Formula & Symmetry & Method & Result \\
\hline
PbTi4P6O24 & R-3, #148 & DFT (r2SCAN) & mean atoms-in-molecules (AIM) charge on Pb 1.57 e; mean atoms-in-molecules (AIM) charge on Ti 2.47 e; mean atoms-in-molecules (AIM) charge on P 3.91 e; mean atoms-in-molecules (AIM) charge on O -1.46 e \\
CrAlIn2S6 & C2/c, #15 & DFT (r2SCAN) & C46 8.3 GPa \\
Sr2MgAsP & Cmc21 & r2SCAN with spin–orbit coupling & valence-band split-off energy 0.14 eV; hole-band spin splitting 17 meV; valence-band spin-splitting constant 0.41 eV Å; conduction band spin-splitting energy 0.00 meV \\
Sn3AuPd12 & P4/mmm, #123 & DFT (r2SCAN) & E_f -0.38 eV atom⁻¹ \\